Computed values

Ni2TeO6 in P312 by DFT-r2SCAN => net spin moment 0.0 μB/atom